We ran r2SCAN meta-GGA on an O atom (bonded to 1 In, 1 Ga and 2 Zn; 3.45 Å from the defect) at an O vacancy (charge +2; the missing O was bonded to 1 In, 1 Ga and 1 Zn; nearest metals In at 2.1 Å, Zn at 2.2 Å, Ga at 2.4 Å, Zn at 2.9 Å and Zn at 3.0 Å) in InGaZnO4 (amorphous) (remark: such values missed their lab check; a learned potential made the glass; the sign means little, as η is near 1) and found that its electric quadrupole coupling constant C_Q of the O-17 nucleus is 1.00 MHz and its EFG asymmetry parameter η is 0.99.
We ran HSE06 on r2SCAN geometries on an O atom (bonded to 3 In and 1 Ga; 2.99 Å from the defect) at an O vacancy (charge +2; the missing O was bonded to 2 In and 2 Zn; nearest metals Zn at 2.2 Å, Zn at 2.7 Å, In at 2.9 Å, Ga at 3.1 Å and Ga at 3.1 Å) in amorphous In-Ga-Zn oxide (In:Ga:Zn = 3:1:1) (remark: such values missed their lab check; a learned potential made the glass) and found that its electric quadrupole coupling constant C_Q of the O-17 nucleus is -2.68 MHz.
We ran HSE06 on r2SCAN geometries on an O atom (neighbours Ga at 1.82 Å (which has 4 O), In at 2.04 Å (4 O), In at 2.18 Å (5 O); 2.54 Å from the defect) at an O vacancy holding one H (charge +1; as H on metal; the missing O was bonded to 3 In and 1 Ga; nearest metals In at 1.9 Å, In at 2.2 Å, In at 2.6 Å, Ga at 2.7 Å and In at 3.8 Å) in amorphous In-Ga-Zn-O (In:Ga:Zn = 3:2:1) (remark: such values missed their lab check; a learned potential made the glass) and found that its electric quadrupole coupling constant C_Q of the O-17 nucleus is 6.04 MHz and its EFG asymmetry parameter η is 0.46.
We ran r2SCAN meta-GGA on an O atom (bonded to 2 In and 1 Ga; to 2 In, 1 Ga and 1 Zn without the defect; 2.77 Å from the defect) at an O vacancy holding one H (charge -1; as H on metal; the missing O was bonded to 1 In, 1 Ga and 2 Zn; nearest metals Ga at 1.7 Å, Zn at 2.1 Å, In at 2.5 Å, Zn at 2.9 Å and Zn at 3.5 Å) in amorphous In-Ga-Zn-O (In:Ga:Zn = 4:2:3) (remark: such values missed their lab check; a learned potential made the glass; it may ionize in a larger cell; metals trap two of the electrons, and in HSE06 such forms are almost never as stable as charge +1) and found that its electric quadrupole coupling constant C_Q of the O-17 nucleus is 5.42 MHz and its EFG asymmetry parameter η is 0.45.
When an O atom (bonded to 1 Ga and 2 Zn; 2.80 Å from the defect) at interstitial H (charge -1; as H on metal; nearest metals Zn at 1.7 Å, Zn at 1.8 Å, Zn at 2.6 Å, Zn at 3.3 Å and Zn at 3.3 Å) in amorphous ternary oxide containing gallium and zinc in a mole ratio of 1 to 5 is calculated with r2SCAN meta-GGA (remark: such values missed their lab check; a learned potential made the glass; usually not the lowest form at this charge), the electric quadrupole coupling constant C_Q of the O-17 nucleus is 4.24 MHz and the EFG asymmetry parameter η is 0.86.
We ran HSE06 on r2SCAN geometries on an O atom (bonded to 3 Ga at 1.86 to 1.89 Å) (the 3rd highest in coupling of 3 such) in Ga2O3 (amorphous) (melt-quench model no. 1, without defects) (remark: such values missed their lab check; a learned potential made the glass) and found that its electric quadrupole coupling constant C_Q of the O-17 nucleus is 5.63 MHz.
When an O atom (bonded to 2 In and 2 Zn; 1.79 Å from the defect) at interstitial H (charge +1; as a hydroxyl; nearest metals Zn at 2.4 Å, In at 2.8 Å, Zn at 2.8 Å, Zn at 2.8 Å and In at 2.9 Å) in amorphous In-Zn oxide (In:Zn = 1:5) is calculated with LAK on r2SCAN geometries (remark: such values missed their lab check; a learned potential made the glass; includes a lasting rearrangement of the glass), the electric quadrupole coupling constant C_Q of the O-17 nucleus is 2.80 MHz.
We ran LAK on r2SCAN geometries on an O atom (bonded to 1 Ga and 3 Zn at 1.90 to 2.02 Å) in amorphous In-Ga-Zn-O (In:Ga:Zn = 1:3:2) (melt-quench model no. 3, without defects) (remark: such values missed their lab check; a learned potential made the glass) and found that its electric quadrupole coupling constant C_Q of the O-17 nucleus is 2.90 MHz.
When an O atom (bonded to 1 In and 3 Zn; 3.05 Å from the defect) at an O vacancy (charge 0; the missing O was bonded to 1 In, 1 Ga and 2 Zn; nearest metals Ga at 1.7 Å, In at 1.8 Å, Zn at 1.9 Å, Zn at 2.8 Å and Zn at 2.9 Å) in amorphous In-Ga-Zn-O (In:Ga:Zn = 5:1:6) is calculated with HSE06 on r2SCAN geometries (remark: such values missed their lab check; a learned potential made the glass), the electric quadrupole coupling constant C_Q of the O-17 nucleus is 1.58 MHz.
When an O atom (bonded to 1 In and 4 Zn; 2.99 Å from the defect) at an O vacancy (charge 0; the missing O was bonded to 1 In and 3 Zn; nearest metals Zn at 1.7 Å, Zn at 1.9 Å, In at 2.2 Å, Zn at 2.4 Å and Zn at 3.1 Å) in amorphous In-Zn oxide (In:Zn = 1:3) is calculated with LAK on r2SCAN geometries (remark: such values missed their lab check; a learned potential made the glass; it may ionize in a larger cell), the electric quadrupole coupling constant C_Q of the O-17 nucleus is 1.44 MHz.
We ran LAK on r2SCAN geometries on an O atom (bonded to 2 In and 1 Zn; 3.22 Å from the defect) at an O vacancy (charge 0; the missing O was bonded to 1 In, 1 Ga and 2 Zn; nearest metals Ga at 1.7 Å, Zn at 1.8 Å, Zn at 1.9 Å, In at 2.6 Å and Ga at 3.3 Å) in amorphous In-Ga-Zn-O (In:Ga:Zn = 3:1:2) (remark: such values missed their lab check; a learned potential made the glass) and found that its electric quadrupole coupling constant C_Q of the O-17 nucleus is 4.20 MHz.
When an O atom (bonded to 3 Ga; 2.64 Å from the defect) at an O vacancy (charge +2; the missing O was bonded to 1 Ga and 2 Zn; nearest metals Ga at 2.3 Å, Zn at 2.9 Å, Ga at 2.9 Å, Zn at 2.9 Å and Ga at 3.3 Å) in amorphous ternary oxide containing gallium and zinc in a mole ratio of 5 to 1 is calculated with HSE06 on r2SCAN geometries (remark: such values missed their lab check; a learned potential made the glass), the electric quadrupole coupling constant C_Q of the O-17 nucleus is 6.51 MHz.
We ran r2SCAN meta-GGA on an O atom (bonded to 3 In and 1 Ga at 1.91 to 2.25 Å) in amorphous ternary oxide containing indium and gallium in a mole ratio of 1 to 1 (melt-quench model no. 1, without defects) (remark: such values missed their lab check; a learned potential made the glass) and found that its electric quadrupole coupling constant C_Q of the O-17 nucleus is 3.02 MHz and its EFG asymmetry parameter η is 0.42.
When an O atom (bonded to 3 In; 1.69 Å from the defect) at interstitial H (charge -1; as a hydroxyl; nearest metals In at 2.6 Å, In at 2.6 Å, In at 2.6 Å, In at 2.7 Å and In at 3.4 Å) in amorphous In-Ga-Zn-O (In:Ga:Zn = 10:1:1) is calculated with HSE06 on r2SCAN geometries (remark: such values missed their lab check; a learned potential made the glass; it may ionize in a larger cell; metals trap two of the electrons, and in HSE06 such forms are almost never as stable as charge +1; the sign means little, as η is near 1), the electric quadrupole coupling constant C_Q of the O-17 nucleus is 4.36 MHz.
We ran r2SCAN meta-GGA on an O atom (bonded to 2 In and 2 Zn; 2.49 Å from the defect) at interstitial H (charge -1; as H on metal; nearest metals Zn at 1.7 Å, In at 1.9 Å, In at 2.6 Å, Zn at 2.7 Å and In at 3.0 Å) in amorphous In-Ga-Zn-O (In:Ga:Zn = 2:1:1) (remark: such values missed their lab check; a learned potential made the glass; usually not the lowest form at this charge) and found that its electric quadrupole coupling constant C_Q of the O-17 nucleus is 3.11 MHz and its EFG asymmetry parameter η is 0.05.
When an O atom (bonded to 2 In and 2 Ga; 3.73 Å from the defect) at interstitial H (charge +1; as a hydroxyl; nearest metals Ga at 2.4 Å, Ga at 2.4 Å, Ga at 2.7 Å, Ga at 2.8 Å and Ga at 3.0 Å) in amorphous ternary oxide containing indium and gallium in a mole ratio of 1 to 2 is calculated with LAK on r2SCAN geometries (remark: such values missed their lab check; a learned potential made the glass; includes a lasting rearrangement of the glass), the electric quadrupole coupling constant C_Q of the O-17 nucleus is 3.55 MHz.